First-principles data

| compound | symmetry | case | theory | remark | result |
|---|---|---|---|---|---|
| GaAlAs2 | P3m1 | (11-20) surface, 6.0 Å film | GLLB-SC | - | calculated minimum vertical band gap 2.234 eV |
| monoclinic iron palladium silicide FePdSi2 (001) | P21 | d_slab = 4.7 Å | optB86b-vdW | doubtful | calculated minimum vertical band gap 0.326 eV |
| orthorhombic scandium aluminum nitride ScAl3N4 | Pmm2 | neutral Sc vacancy, supercell size: 32 atoms | DFT-r2SCAN | - | calculated maximum bandgap in the neighbourhood of the Fermi energy 1.836 eV; calculated energy separation between the highest filled and lowest empty states 0.608 eV |
| V2AlC MAX phase (10-10) | P63/mmc | d_slab = 5.0 Å | DFT (LDA) | doubtful | density of states within about 0.2 eV of the Fermi energy 0.700 states/eV per atom |